## Al2RhRu (space group Pm, No. 6)
r²SCAN results
minimum distance from Rh to any other atom: 2.563 angstrom